Computed values

[r2SCAN+rVV10] K3Pm2SmTe6 (space group C2/m): conduction-band effective mass = 0.48 m_0
[r2SCAN] Sc2RuBi (space group P4/mmm): g(EF) = 0.28 per eV per atom
[r2SCAN] Hf4AuC2Bi (space group P-6m2): absorption cross section per particle volume (C_abs/V) for a small sphere immersed in water, 400 to 700 nm = 19 μm²/μm³, absorption cross section per particle volume (C_abs/V) for a small sphere immersed in water, 700 to 1350 nm = 5.5 μm²/μm³
[r2SCAN] Y2CuZn (space group Fm-3m): R(450 nm) = 37 %, R(550 nm) = 43 %, R(633 nm) = 47 %, R(650 nm) = 47 %
[r2SCAN] V2FePt6 (space group P-62m): mean Bader effective charge QB of V = 1.28 e, mean Bader effective charge QB of Fe = 0.88 e, mean Bader effective charge QB of Pt = -0.57 e
[r2SCAN+rVV10] AgAuSe (space group P21): mean Bader effective charge QB of Ag = 0.32 e, mean Bader effective charge QB of Au = -0.02 e, mean Bader effective charge QB of Se = -0.30 e
[r2SCAN] CuAu6Al (space group Cmmm): interband ε2 averaged over 800–2500 nm = 40
[r2SCAN+rVV10] Ba4IrPt (space group C2/c): g(EF) = 0.65 per eV per atom